Computed values

Compound  Case  Functional  Remark  Result
a bilayer of H-MoSTe (S-Mo-Te from the bottom) midway between AbA BcB and AbA CaC stacking  sites lettered from the bottom, anions in capitals  HSE06-D3(BJ) on r2SCAN+rVV10 geometries  not checked against measurements; rough, as the gap is nearly or fully closed  electrostatic potential difference (vacuum above minus vacuum below) 2987.7 mV
anti-aligned CdCl2-on-ZrSe2 bilayer in the AbC AcB registry  stacking sequence read from the bottom up, capital letters denote anions, lattice-matched by strain  optB86b-vdW  not checked against measurements  electrostatic potential difference (vacuum above minus vacuum below) 67.5 mV; interlayer shear mode (SM) frequency for rigid layers 15.9 cm⁻¹; interlayer breathing frequency ω_LB in the rigid-layer model 31.7 cm⁻¹